First-principles data

interstitial hydrogen close to the interface of amorphous Al2O3 with the (001) face of In2O3 in the bixbyite structure (within amorphous Al2O3, 4.9 Å off interface 2, attached to 1 O in charge state q = +1, to 2 Al in charge state q = -1) was studied in HSE06 hybrid DFT (remark: one site in one model; a metastable level; this method missed its lab check), where its (0/-1) charge-transition level measured from the valence-band top of bixbyite In2O3 equals 2.46 eV, its transition level below conduction band of bixbyite In2O3 (0/-1) equals 0.15 eV, its (0/-1) charge transition level above the a-Al2O3 VBM equals 2.19 eV and its (0/-1) charge transition level below the CBM of amorphous Al2O3 equals 3.25 eV.